Calculated properties

| Compound | Case | Method | Remark | r_min(E = 1000 eV) [Å] | r_min(E = 3000 eV) [Å] |
|---|---|---|---|---|---|
| isolated neutral Zn–Kr atom pair | lowest electronic state found, head-on collision, by centre-of-mass energy | scalar-relativistic Hartree-Fock | not checked against measurements | 0.596 | 0.4141 |